DFT results

1. Σ11 (332) coincidence site lattice (CSL) boundary in Cu: r2SCAN (on a learned potential's structure) specific resistance 0.1801 fΩ m²
2. Σ3(111) GB in Mo with S segregated to the small-volume substitutional site: r2SCAN (on a learned potential's structure) specific resistance 1.272 fΩ m²